Relaxed structures from a DFT study of an N vacancy near the interface of pseudomorphic Al0.5Ga0.5N on GaN(0001)

They can include metastable forms and reference structures, such as a clean host or a free molecule. Learned potentials proposed many of the starting structures, and made any amorphous part.

A periodic cell (Al80Ga240N319, charge +3), relaxed in HSE06:
639
Lattice="12.7344 11.0283 0 -12.7344 11.0283 0 0 0 25.6158" pbc="T T T"
N 0.002 1.839 0.737
N -4.778 4.595 0.684
N -1.59 4.596 0.732
N 1.589 4.593 0.689
N 4.776 4.596 0.732
N -6.37 7.351 0.684
N -3.183 7.354 0.728
N -0.003 7.352 0.683
N 3.185 7.354 0.728
N 6.364 7.351 0.683
N -11.142 10.112 0.737
N -7.963 10.109 0.69
N -4.774 10.111 0.728
N -1.595 10.108 0.681
N 1.593 10.111 0.725
N 4.772 10.109 0.681
N 7.96 10.111 0.728
N 11.141 10.109 0.69
N -9.554 12.865 0.693
N -6.367 12.867 0.732
N -3.186 12.865 0.682
N 0.001 12.868 0.725
N 3.181 12.866 0.68
N 6.368 12.868 0.727
N 9.549 12.865 0.687
N -4.778 15.623 0.684
N -1.59 15.625 0.727
N 1.589 15.622 0.682
N 4.776 15.625 0.727
N -3.183 18.382 0.729
N -0.003 18.38 0.687
N 3.185 18.383 0.732
Ga -3.191 3.674 1.335
Ga 3.178 3.674 1.34
Ga -4.781 6.431 1.334
Ga -1.588 6.438 1.348
Ga 1.586 6.433 1.334
Ga 4.779 6.438 1.348
Ga -6.371 9.187 1.335
Ga -3.178 9.194 1.347
Ga -0.005 9.189 1.333
Ga 3.187 9.195 1.346
Ga 6.36 9.188 1.333
Ga 9.553 9.193 1.348
Ga -7.964 11.945 1.34
Ga -1.597 11.945 1.332
Ga 4.769 11.945 1.332
Ga 11.136 11.945 1.34
Ga -4.769 11.95 1.347
Ga 1.596 11.951 1.345
Ga 7.961 11.95 1.347
Ga -6.362 14.708 1.348
Ga -3.189 14.701 1.333
Ga 0.004 14.706 1.346
Ga 3.178 14.701 1.333
Ga 6.371 14.707 1.347
Ga -4.782 17.459 1.334
Ga -1.588 17.463 1.348
Ga 1.586 17.457 1.335
Ga 4.78 17.463 1.348
Ga -0.006 20.215 1.34
Ga 0.004 3.68 1.353
Ga -9.546 9.192 1.353
Ga -11.138 11.95 1.357
N -3.187 3.676 3.297
N 0 3.676 3.314
N 3.181 3.674 3.306
N -4.778 6.433 3.296
N -1.591 6.436 3.304
N 1.589 6.434 3.297
N 4.776 6.436 3.305
N -9.551 9.191 3.314
N -6.369 9.189 3.297
N -3.182 9.192 3.303
N -0.003 9.19 3.294
N 3.184 9.192 3.302
N 6.364 9.19 3.295
N 9.55 9.191 3.305
N -11.142 11.949 3.32
N -7.963 11.948 3.306
N -4.774 11.948 3.304
N -1.594 11.946 3.294
N 1.593 11.949 3.301
N 4.772 11.946 3.294
N 7.959 11.948 3.304
N 11.14 11.948 3.306
N -6.365 14.706 3.306
N -3.186 14.703 3.295
N 0.001 14.705 3.302
N 3.181 14.703 3.294
N 6.368 14.705 3.303
N -4.779 17.461 3.296
N -1.592 17.462 3.304
N 1.589 17.459 3.297
N 4.777 17.462 3.305
N -0.001 20.218 3.306
Ga -0.003 1.838 3.933
Ga -4.778 4.597 3.929
Ga -1.597 4.598 3.925
Ga 1.592 4.601 3.928
Ga 4.777 4.598 3.925
Ga -6.367 7.352 3.929
Ga -3.186 7.353 3.926
Ga 0 7.356 3.929
Ga 3.182 7.355 3.926
Ga 6.367 7.354 3.929
Ga -11.145 10.108 3.933
Ga -7.955 10.108 3.928
Ga -4.775 10.109 3.926
Ga -1.591 10.111 3.928
Ga 1.59 10.11 3.925
Ga 4.774 10.111 3.928
Ga 7.955 10.109 3.925
Ga 11.139 10.108 3.928
Ga -9.55 12.868 3.937
Ga -6.364 12.868 3.925
Ga -3.181 12.867 3.928
Ga -0.001 12.865 3.925
Ga 3.183 12.866 3.928
Ga 6.363 12.866 3.925
Ga 9.546 12.869 3.928
Ga -4.773 15.625 3.929
Ga -1.593 15.621 3.925
Ga 1.592 15.621 3.929
Ga 4.773 15.621 3.925
Ga -3.186 18.379 3.926
Ga 0 18.376 3.928
Ga 3.182 18.375 3.925
N -0.001 1.838 5.913
N -4.778 4.596 5.891
N -1.597 4.598 5.89
N 1.591 4.6 5.893
N 4.778 4.598 5.891
N -6.368 7.351 5.892
N -3.186 7.353 5.889
N -0.002 7.354 5.891
N 3.183 7.354 5.89
N 6.367 7.354 5.891
N -11.144 10.11 5.913
N -7.956 10.108 5.894
N -4.776 10.109 5.89
N -1.592 10.11 5.889
N 1.59 10.11 5.887
N 4.774 10.11 5.889
N 7.956 10.11 5.889
N 11.138 10.107 5.893
N -9.552 12.866 5.915
N -6.364 12.868 5.891
N -3.183 12.866 5.89
N -0.001 12.866 5.887
N 3.182 12.866 5.889
N 6.363 12.866 5.888
N 9.545 12.869 5.892
N -4.775 15.624 5.891
N -1.593 15.621 5.888
N 1.591 15.622 5.891
N 4.773 15.621 5.889
N -3.185 18.379 5.89
N -0.001 18.375 5.892
N 3.183 18.375 5.89
Ga -3.189 3.679 6.515
Ga -0.005 3.691 6.504
Ga 3.186 3.691 6.505
Ga -4.775 6.433 6.516
Ga -1.595 6.439 6.515
Ga 1.591 6.443 6.515
Ga 4.775 6.439 6.514
Ga -9.541 9.179 6.504
Ga -6.361 9.187 6.515
Ga -3.182 9.192 6.515
Ga 0 9.194 6.516
Ga 3.181 9.194 6.516
Ga 6.363 9.192 6.515
Ga 9.541 9.186 6.514
Ga -11.144 11.947 6.519
Ga -7.946 11.943 6.505
Ga -4.77 11.946 6.514
Ga -1.59 11.947 6.516
Ga 1.59 11.947 6.516
Ga 4.772 11.948 6.516
Ga 7.95 11.946 6.514
Ga 11.127 11.943 6.504
Ga -6.364 14.707 6.514
Ga -3.183 14.703 6.515
Ga -0.001 14.701 6.515
Ga 3.182 14.702 6.516
Ga 6.364 14.703 6.515
Ga -4.777 17.461 6.515
Ga -1.597 17.455 6.514
Ga 1.591 17.455 6.515
Ga 4.777 17.456 6.515
Ga -0.012 20.208 6.504
N -3.186 3.678 8.481
N -0.006 3.695 8.48
N 3.187 3.694 8.479
N -4.775 6.433 8.479
N -1.594 6.439 8.482
N 1.591 6.437 8.48
N 4.774 6.44 8.482
N -9.538 9.177 8.48
N -6.365 9.188 8.481
N -3.184 9.192 8.48
N 0 9.192 8.478
N 3.181 9.192 8.48
N 6.364 9.192 8.478
N 9.545 9.188 8.482
N -7.943 11.942 8.479
N -4.771 11.946 8.482
N -1.59 11.947 8.477
N 1.59 11.947 8.48
N 4.771 11.947 8.477
N 7.951 11.946 8.481
N 11.122 11.941 8.477
N -6.367 14.705 8.483
N -3.185 14.702 8.478
N -0.001 14.703 8.48
N 3.182 14.703 8.479
N 6.366 14.703 8.481
N -4.778 17.461 8.479
N -1.598 17.456 8.482
N 1.591 17.458 8.481
N 4.778 17.456 8.482
N -0.016 20.205 8.477
N -11.144 11.947 8.557
Ga -0.056 1.868 9.041
Ga -11.146 10.046 9.041
Ga -9.499 12.897 9.043
Ga -4.782 4.598 9.104
Ga -1.608 4.611 9.104
Ga 1.592 4.611 9.1
Ga 4.787 4.611 9.104
Ga -6.364 7.349 9.104
Ga -3.189 7.357 9.106
Ga -0.001 7.361 9.104
Ga 3.182 7.36 9.107
Ga 6.37 7.359 9.103
Ga -7.947 10.103 9.099
Ga -4.772 10.108 9.106
Ga -1.59 10.112 9.105
Ga 1.589 10.112 9.109
Ga 4.772 10.112 9.105
Ga 7.95 10.108 9.106
Ga 11.129 10.102 9.098
Ga -6.348 12.87 9.104
Ga -3.175 12.866 9.103
Ga 0 12.864 9.108
Ga 3.181 12.865 9.106
Ga 6.356 12.865 9.106
Ga 9.528 12.872 9.101
Ga -4.77 15.626 9.104
Ga -1.594 15.614 9.106
Ga 1.591 15.615 9.105
Ga 4.773 15.615 9.107
Ga -3.19 18.376 9.106
Ga -0.007 18.359 9.101
Ga 3.187 18.359 9.104
N -0.029 1.849 11.073
N -4.777 4.597 11.069
N -1.599 4.596 11.076
N 1.593 4.596 11.073
N 4.776 4.598 11.075
N -6.366 7.354 11.069
N -3.19 7.352 11.072
N 0.002 7.354 11.068
N 3.179 7.352 11.073
N 6.371 7.357 11.066
N -11.149 10.08 11.073
N -7.958 10.111 11.073
N -4.78 10.107 11.073
N -1.59 10.11 11.067
N 1.588 10.108 11.073
N 4.775 10.111 11.067
N 7.955 10.108 11.072
N 11.142 10.11 11.072
N -9.53 12.879 11.075
N -6.365 12.867 11.075
N -3.178 12.867 11.065
N -0.002 12.864 11.072
N 3.183 12.867 11.067
N 6.359 12.865 11.071
N 9.545 12.869 11.069
N -4.772 15.625 11.069
N -1.595 15.617 11.072
N 1.592 15.623 11.069
N 4.771 15.619 11.072
N -3.188 18.379 11.073
N -0.001 18.375 11.069
N 3.18 18.375 11.076
Ga -11.146 11.946 11.168
Ga -3.196 3.68 11.701
Ga -0.004 3.702 11.674
Ga 3.187 3.703 11.689
Ga -4.777 6.432 11.707
Ga -1.593 6.448 11.688
Ga 1.588 6.448 11.708
Ga 4.779 6.45 11.686
Ga -9.531 9.175 11.674
Ga -6.358 9.182 11.707
Ga -3.178 9.193 11.695
Ga -0.002 9.195 11.708
Ga 3.182 9.198 11.697
Ga 6.359 9.192 11.706
Ga 9.536 9.184 11.696
Ga -7.935 11.938 11.689
Ga -4.759 11.944 11.686
Ga -1.589 11.945 11.707
Ga 1.592 11.948 11.697
Ga 4.766 11.946 11.707
Ga 7.942 11.945 11.689
Ga 11.111 11.937 11.682
Ga -6.357 14.711 11.69
Ga -3.184 14.699 11.706
Ga 0 14.7 11.697
Ga 3.18 14.698 11.707
Ga 6.365 14.702 11.695
Ga -1.602 17.449 11.689
Ga 1.588 17.448 11.702
Ga -4.781 17.461 11.706
Ga 4.784 17.452 11.688
Ga -0.025 20.197 11.682
N 0.037 3.702 13.643
N -1.561 6.467 13.648
N 4.807 6.477 13.646
N -9.51 9.209 13.643
N -4.722 11.955 13.646
N 7.967 11.957 13.647
N -1.583 17.464 13.648
N 4.82 17.47 13.648
N -3.212 3.657 13.68
N 3.166 3.684 13.67
N -4.803 6.417 13.678
N 1.561 6.412 13.679
N -6.401 9.175 13.68
N -3.152 9.21 13.653
N -0.029 9.174 13.678
N 3.211 9.211 13.653
N 6.335 9.178 13.677
N 9.58 9.208 13.655
N -7.961 11.929 13.67
N -1.615 11.929 13.677
N 4.738 11.93 13.677
N 11.086 11.922 13.668
N 1.621 11.967 13.653
N -6.336 14.724 13.655
N -3.218 14.681 13.677
N 0.028 14.723 13.654
N 3.153 14.688 13.678
N 6.4 14.718 13.653
N -4.811 17.446 13.678
N 1.56 17.446 13.68
N -0.051 20.183 13.668
Al -4.788 4.6 14.263
Al 1.596 4.616 14.279
Ga -1.635 4.658 14.28
Ga 4.831 4.671 14.28
Al -6.36 7.349 14.263
Ga -3.188 7.366 14.277
Al 0.002 7.364 14.263
Ga 3.182 7.37 14.277
Al 6.372 7.369 14.262
Al -7.94 10.104 14.279
Ga -4.763 10.104 14.277
Al -1.589 10.111 14.261
Ga 1.593 10.117 14.276
Al 4.769 10.112 14.261
Ga 7.949 10.107 14.278
Al 11.116 10.095 14.28
Ga -6.274 12.878 14.279
Al -3.164 12.863 14.262
Ga 0.006 12.865 14.276
Al 3.178 12.864 14.262
Ga 6.348 12.866 14.276
Al 9.472 12.871 14.263
Al -4.764 15.629 14.263
Ga -1.595 15.607 14.276
Al 1.589 15.608 14.263
Ga 4.781 15.609 14.276
Al -0.036 18.311 14.263
Ga 3.215 18.311 14.28
Ga -3.193 18.377 14.277
Ga -0.364 2.045 14.401
Ga -11.146 9.691 14.401
Al -9.153 13.097 14.401
N -9.581 12.849 16.148
N 0.025 1.855 16.224
N -4.806 4.575 16.156
N -1.56 4.609 16.228
N 1.559 4.578 16.162
N 4.802 4.61 16.229
N -6.4 7.333 16.156
N -0.033 7.333 16.156
N 6.334 7.334 16.156
N -3.155 7.368 16.231
N 3.212 7.369 16.232
N -11.115 10.123 16.224
N -7.99 10.09 16.162
N -4.747 10.126 16.232
N -1.625 10.091 16.156
N 1.62 10.127 16.232
N 4.742 10.091 16.156
N 7.986 10.127 16.232
N 11.107 10.089 16.163
N -3.217 12.848 16.156
N 3.15 12.85 16.157
N 9.52 12.846 16.153
N -6.341 12.882 16.229
N 0.028 12.884 16.232
N 6.395 12.884 16.231
N -4.81 15.604 16.156
N -1.564 15.64 16.231
N 1.559 15.608 16.156
N 4.804 15.641 16.231
N -3.156 18.396 16.232
N -0.034 18.366 16.153
N 3.212 18.402 16.228
Ga -3.201 3.675 16.815
Al 0.01 3.717 16.835
Ga 3.169 3.714 16.845
Ga -4.782 6.427 16.81
Al -1.587 6.447 16.808
Ga 1.581 6.449 16.815
Al 4.782 6.45 16.809
Al -9.511 9.178 16.835
Ga -6.36 9.175 16.815
Al -3.173 9.194 16.804
Ga -0.009 9.191 16.808
Al 3.187 9.2 16.803
Ga 6.351 9.188 16.81
Al 9.538 9.184 16.81
Ga -7.933 11.917 16.845
Al -4.757 11.947 16.809
Ga -1.597 11.942 16.808
Ga 4.761 11.942 16.808
Al 7.951 11.948 16.808
Ga 11.094 11.918 16.847
Al -11.134 11.953 16.797
Al 1.596 11.951 16.802
Al -6.354 14.712 16.811
Ga -3.192 14.697 16.81
Al 0.004 14.705 16.803
Ga 3.174 14.696 16.808
Al 6.37 14.706 16.804
Ga 1.581 17.446 16.815
Ga -4.788 17.456 16.811
Al -1.596 17.456 16.808
Al 4.788 17.458 16.808
Ga -0.051 20.192 16.846
N 0.035 3.694 18.703
N -1.558 6.45 18.694
N 4.809 6.451 18.695
N -9.518 9.213 18.703
N -3.151 9.21 18.693
N 3.217 9.209 18.693
N 9.586 9.211 18.695
N -11.109 11.967 18.671
N -4.744 11.968 18.695
N 1.625 11.967 18.692
N 7.995 11.968 18.694
N -6.336 14.723 18.695
N 0.033 14.726 18.692
N 6.401 14.725 18.693
N -1.557 17.484 18.694
N 4.807 17.484 18.694
N -3.214 3.657 18.763
N 3.151 3.657 18.771
N -4.808 6.415 18.762
N 1.56 6.413 18.764
N -6.401 9.173 18.764
N -0.032 9.171 18.761
N 6.336 9.172 18.762
N -7.992 11.929 18.771
N -1.625 11.929 18.761
N 4.744 11.93 18.761
N 11.112 11.929 18.774
N -3.216 14.687 18.762
N 3.152 14.688 18.761
N -4.807 17.443 18.762
N 1.56 17.447 18.762
N -0.032 20.203 18.773
Al -4.785 4.593 19.34
Al -6.373 7.347 19.342
Ga -3.177 7.359 19.342
Al -0.007 7.352 19.341
Ga 3.192 7.362 19.344
Al 6.362 7.351 19.34
Ga -4.764 10.114 19.344
Al -1.597 10.107 19.337
Ga 1.599 10.116 19.338
Al 4.768 10.107 19.338
Ga 7.963 10.115 19.344
Al -9.558 12.863 19.349
Al -3.187 12.864 19.339
Ga 0.009 12.871 19.338
Al 3.176 12.863 19.336
Ga 6.372 12.872 19.34
Al 9.536 12.867 19.349
Al -4.779 15.621 19.341
Ga -1.583 15.626 19.341
Al 1.585 15.617 19.339
Ga 4.783 15.626 19.341
Ga -3.177 18.383 19.344
Al -0.007 18.369 19.349
Ga 0.009 1.844 19.354
Ga -1.59 4.605 19.351
Al 1.584 4.6 19.355
Ga 4.791 4.606 19.352
Ga -11.134 10.115 19.354
Al -7.96 10.102 19.355
Al 11.128 10.102 19.357
Ga -6.351 12.876 19.352
Ga 3.192 18.378 19.351
N -4.81 4.575 21.227
N 1.556 4.574 21.234
N -6.403 7.333 21.228
N -0.035 7.331 21.227
N 6.331 7.332 21.227
N -7.995 10.09 21.234
N -1.628 10.089 21.225
N 4.74 10.089 21.225
N 11.107 10.09 21.235
N -9.59 12.844 21.229
N -3.22 12.847 21.226
N 3.148 12.847 21.224
N 9.517 12.846 21.232
N -4.812 15.603 21.227
N 1.556 15.606 21.226
N -0.035 18.362 21.232
N 0.032 1.854 21.299
N -1.561 4.611 21.3
N 4.804 4.611 21.301
N -3.153 7.369 21.296
N 3.213 7.369 21.297
N -11.113 10.13 21.299
N -4.746 10.127 21.297
N 1.621 10.127 21.294
N 7.989 10.127 21.297
N -6.339 12.884 21.301
N 0.029 12.885 21.294
N 6.398 12.884 21.295
N -1.563 15.643 21.295
N 4.806 15.643 21.295
N -3.154 18.399 21.297
N 3.213 18.4 21.3
Ga -3.196 3.672 21.876
Al 0.005 3.681 21.879
Ga 3.173 3.671 21.879
Ga -4.785 6.428 21.871
Al -1.587 6.438 21.874
Ga 1.581 6.431 21.875
Al 4.78 6.439 21.874
Al -9.545 9.193 21.879
Ga -6.375 9.183 21.875
Al -3.177 9.194 21.871
Ga -0.011 9.186 21.869
Al 3.188 9.195 21.87
Ga 6.355 9.185 21.87
Al 9.553 9.192 21.877
Ga -7.969 11.942 21.879
Ga -1.602 11.942 21.868
Ga 4.764 11.942 21.868
Ga 11.13 11.942 21.88
Al -11.137 11.951 21.884
Al -4.768 11.95 21.874
Al 1.597 11.951 21.868
Al 7.962 11.95 21.874
Al -6.361 14.709 21.877
Ga -3.194 14.698 21.87
Al 0.005 14.707 21.869
Ga 3.173 14.698 21.869
Al 6.372 14.708 21.87
Ga -4.787 17.456 21.871
Al -1.588 17.464 21.874
Ga 1.581 17.453 21.875
Al 4.782 17.464 21.873
Ga -0.011 20.211 21.88
N -3.218 3.657 23.828
N 0.035 3.695 23.768
N 3.149 3.655 23.83
N -4.81 6.414 23.824
N 1.558 6.413 23.827
N -1.557 6.453 23.764
N 4.81 6.453 23.764
N -9.518 9.212 23.768
N -6.402 9.172 23.828
N -3.149 9.211 23.762
N -0.034 9.171 23.823
N 3.218 9.21 23.761
N 6.333 9.171 23.824
N 9.586 9.211 23.766
N -7.995 11.929 23.83
N -1.626 11.928 23.822
N 4.741 11.928 23.822
N 11.11 11.929 23.83
N -11.108 11.968 23.771
N -4.742 11.968 23.764
N 1.626 11.968 23.759
N 7.994 11.968 23.764
N -6.333 14.725 23.766
N -3.218 14.686 23.824
N 0.035 14.726 23.761
N 3.149 14.686 23.823
N 6.402 14.725 23.762
N -4.81 17.442 23.825
N 1.558 17.443 23.827
N -1.557 17.483 23.764
N 4.81 17.483 23.764
N -0.033 20.201 23.83
Ga 0.005 1.842 24.403
Al -4.781 4.594 24.402
Ga -1.587 4.6 24.397
Al 1.587 4.594 24.407
Ga 4.781 4.6 24.398
Al -6.371 7.35 24.403
Ga -3.179 7.356 24.393
Al -0.005 7.352 24.402
Ga 3.189 7.357 24.394
Al 6.363 7.351 24.402
Ga -11.138 10.112 24.403
Al -7.963 10.107 24.407
Ga -4.769 10.113 24.395
Al -1.596 10.108 24.4
Ga 1.597 10.114 24.391
Al 4.771 10.108 24.4
Ga 7.962 10.113 24.395
Al 11.138 10.107 24.408
Al -9.555 12.865 24.411
Ga -6.361 12.87 24.398
Al -3.187 12.865 24.401
Ga 0.005 12.87 24.39
Al 3.179 12.864 24.399
Ga 6.371 12.87 24.392
Al 9.545 12.865 24.406
Al -4.779 15.622 24.403
Ga -1.586 15.626 24.393
Al 1.588 15.62 24.401
Ga 4.78 15.626 24.392
Ga -3.179 18.383 24.395
Al -0.004 18.378 24.405
Ga 3.189 18.383 24.397
